First-principles data

We ran PBEsol on Al3P2As (space group P3m1) (uniaxial strain ε = -0.75% along [0001]) and found that its a-axis lattice constant is 3.924 Å, its lattice parameter c is 9.523 Å, its theoretical density is 2.848 g/cm^3, its mean nearest-neighbour (NN) spacing is 2.376 Å, its smallest first-neighbour distance of aluminum is 2.360 Å and its maximum first-shell bond length around aluminum is 2.445 Å.
We ran PBE+D3(BJ) on kyawthuite (BiSbO4) and found that its me* is 0.72 m_0.